Computed values

[SevenNet-l3i5 (machine-learned potential)] Au₂AgSb (space group P6̄m2): enthalpy of formation = 0.09 eV atom⁻¹
[DFT-PBEsol] Y₃Si₂I (space group P3̄m1): cell volume per atom = 26.2 Å3/atom
[DFT-PBE] Ba₂ZrTiO₆ (space group P4/mmm), started as Pmm2: calculated density = 5.986 g/cm3, mean nearest-neighbour distance = 2.206 angstrom, unit-cell parameter a = 5.830 angstrom, cell length c = 4.160 angstrom, shortest interatomic distance involving Ti = 1.998 angstrom
[SevenNet-0 (machine-learned potential)] YScN₂ (space group P4/mmm), +2% uniaxial strain along [110], other dimensions held: frequency of the lowest Γ-point optical mode (negative values denote imaginary frequencies) = 111.0 1/cm
[DFT-PBEsol] LaLuAl₂O₆ (space group R32), +2.4% biaxial strain in the (0001) plane, other dimensions held: mean nearest-neighbour distance = 2.005 angstrom, d_min(La–first shell) = 2.392 angstrom, largest La–ligand distance in the first coordination shell = 2.392 angstrom
[PET-OMat-S (machine-learned potential)] wurtzite Si₀.₅Ge₀.₅ (space group P6₃mc), +2% biaxial strain in the (0001) plane: cell volume per atom = 22.7 Å3/atom
[GFN1-xTB (tight binding)] Ge₂Si (space group I4̄m2), -1% biaxial strain in the (110) plane (remark: doubtful: the gap is so narrow that the bands may be inverted): electron effective mass = 0.28 m0
[DFT-PBEsol] cesium chromium tribromide (space group C2/m), on the lattice of CsCrCl3: magnetic moment = 0.80 Bohr magnetons per atom